Computed values

tantalum sulfide (TaS) (space group Cm) | DFT-LDA | DOS within ~0.2 eV of E_F: 0.216 states/eV per atom | avg. Fermi velocity v_F: 2.604 10⁵ m/s
ordered Ge0.625Si0.375 (space group R3m), uniaxial [11-20] strain of -1.2% | DFT (PBEsol) (remark: without LO-TO splitting) | top zone-centre optical mode: 405 cm⁻¹
Cu2CaGeTe4 (space group I-42m), -2.4% biaxial strain in the (100) plane | DFT-LDA | strain energy: 2.999 meV per atom | ⟨σ_∥⟩ (tension positive): -0.689 GPa
Mg2Zn3S3Se2 (space group R3m) | PET-MAD-S 1.6 (machine-learned potential) | mean atomic volume: 22.1 Å³ per atom
barium erbium oxide (Ba2Er2O5) (space group C2/m), +1.5% isotropic strain within the (010) plane | rigid-ion Morse (force field) | mean atomic volume: 17.3 Å³ per atom
yttrium hafnium nitride (Y3HfN4) (space group Cmmm) | hybrid DFT (HSE06) | calculated VBM–CBM gap: 0.00 eV
Be2Mg2SeTe3 (space group R3m) | PET-OMat-S (machine-learned potential) | Hill-averaged shear modulus G_H: 18.19 GPa | Young's modulus E in the Hill approximation: 48.01 GPa | elastic modulus C11: 74.61 GPa | elastic modulus C12: 26.88 GPa | elastic modulus C13: 25.57 GPa | elastic modulus C33: 96.04 GPa
aluminum lead oxide (AlPbO3) (space group P-31m), uniaxial [11-20] strain of -1% | DFT (r2SCAN) | strain energy: 0.820 meV per atom | uniaxial tensile stress (negative in compression): -1.750 GPa
RhAsSe (space group P2_13) | DFT (PBEsol) (remark: without LO-TO splitting) | top zone-centre optical mode: 277 cm⁻¹
Y2Ag2Se3S (space group Cm), at 8 GPa | DFT (PBEsol) | mean atomic volume: 21.1 Å³ per atom
vanadium selenide (VSe2) (space group R3m), under an applied pressure of 4 GPa | rVV10 | calculated VBM–CBM gap: 0.00 eV
BAl2As2Sb (space group Pm) | DFT (PBEsol) (remark: without LO-TO splitting) | top zone-centre optical mode: 591 cm⁻¹
gallium bromide (GaBr) (space group C2/m) | DFT-LDA | mean atomic volume: 29.8 Å³ per atom
D022 TaAl3 (space group I4/mmm), strained +0.75% in shear between [100] and [001] | hybrid DFT (HSE06) | minimum optical phonon frequency ω_min at the Γ point (imaginary modes negative): 165.2 cm⁻¹
Pt2NiIn (space group P4/mmm) | PET-OMat-S (machine-learned potential) | Hill-averaged shear modulus G_H: 61.47 GPa | Young's modulus E in the Hill approximation: 165.3 GPa | elastic modulus C11: 231.8 GPa | elastic modulus C12: 151.0 GPa | elastic modulus C13: 147.5 GPa | elastic modulus C33: 235.7 GPa
ordered In0.75Ga0.25N (space group R-3m) | AM05 (remark: doubtful: it includes the strain energy of another functional's geometry) | ΔE_f: 0.06 eV per atom